## reaction MoCp(CO)2(NO)* + H* → Mo(CO)2(NO)* + CpH* on Mo(110) precovered with 11.4 H per nm², simulation cell of 1.75 nm² in the surface plane
harmonic transition-state theory on r²SCAN+rVV10//rev-vdW-DF2 results
remark: the same calculation in rev-vdW-DF2 missed its lab check on clean surfaces' barriers; an adsorbed state may be short-lived; only an estimate, as no saddle converged; may be too fast, as any rise to the separated fragments isn't counted
log10 of the forward rate constant in s⁻¹ (200 °C, per site at unit coverages): -45.3
log10 of the forward rate constant in s⁻¹ (300 °C, per site at unit coverages): -34.7
log10 of the forward rate constant in s⁻¹ (400 °C, per site at unit coverages): -27.2

## the reaction cymene* + O* → cyclo[C(C(CH3)2)CHCHC(CH3)CHCH]* + OH* on Ru(10-11), cymene: p-cymene
harmonic transition-state theory on RPBE//rev-vdW-DF2 results
remark: the barrier may be too low, as DFT didn't follow the whole path
log10 of the forward rate constant in s⁻¹ (200 °C, per site at unit coverages): 1.1
log10 of the forward rate constant in s⁻¹ (300 °C, per site at unit coverages): 3.2
log10 of the forward rate constant in s⁻¹ (400 °C, per site at unit coverages): 4.7
log10 of the backward rate constant in s⁻¹ (300 °C, per site at unit coverages): 6.0

## CH2N(a) → CH2(a) + N(a) on the Rh(111) facet
harmonic transition-state theory on optB88-vdW//rev-vdW-DF2 results
remark: the same calculation in rev-vdW-DF2 missed its lab check on barriers
log10 of the forward rate constant in s⁻¹ (200 °C): -2.4
log10 of the forward rate constant in s⁻¹ (300 °C): 0.4
log10 of the forward rate constant in s⁻¹ (400 °C): 2.3
log10 of the backward rate constant in s⁻¹ (300 °C, per site at unit coverages): 0.1

## the reaction chain-C6* → 2 CCC* on Ir(211), chain-C6: a chain of bare carbon atoms
harmonic transition-state theory on rev-vdW-DF2 results
remark: this method missed its lab check on barriers; a much lower path may exist
log10 of the forward rate constant in s⁻¹ (200 °C): -6.3
log10 of the forward rate constant in s⁻¹ (300 °C): -2.7
log10 of the forward rate constant in s⁻¹ (400 °C): -0.2
log10 of the backward rate constant in s⁻¹ (300 °C, per site at unit coverages): -5.8

## CH3CH2CH2CH3_ads → CH3CH2CH2CH2_ads + H_ads step on the Ru/Si-terminated surface of CsCl-type RuSi(110)
harmonic transition-state theory on rev-vdW-DF2 results
remark: this method missed its lab check on barriers
log10 of the forward rate constant in s⁻¹ (200 °C): 2.1
log10 of the forward rate constant in s⁻¹ (300 °C): 3.8
log10 of the forward rate constant in s⁻¹ (400 °C): 5.0
log10 of the backward rate constant in s⁻¹ (300 °C, per site at unit coverages): 8.1
log10 of the reaction probability per collision from the gas (300 °C): -8.1

## the reaction CH3* → CH2* + H* on Al-terminated RuAl(100) precovered with 7.4 CH3 per nm², 1.07 nm² cell
harmonic transition-state theory on r²SCAN+rVV10//rev-vdW-DF2 results
remark: the same calculation in rev-vdW-DF2 missed its lab check on clean surfaces' barriers; the layer rearranges into a higher form than its reference, and a lower one may exist
log10 of the forward rate constant in s⁻¹ (200 °C): -1.9
log10 of the forward rate constant in s⁻¹ (300 °C): 0.7
log10 of the forward rate constant in s⁻¹ (400 °C): 2.6